[r2SCAN meta-GGA] copper magnesium oxide (Cu2MgO4) (I41/amd), (001)-oriented surface (remark: may be polar): surface energy = 0.95 J/m2
[r2SCAN meta-GGA] Ca2CN2F2(0001) surface (P-3m1): surface energy = 0.43 J/m2
[r2SCAN meta-GGA] Sc4Se3S(010) surface (Cmmm): surface energy = 0.54 J/m2
[r²SCAN+rVV10] cubic perovskite NbSrO3(211) surface: surface energy = 1.68 J/m2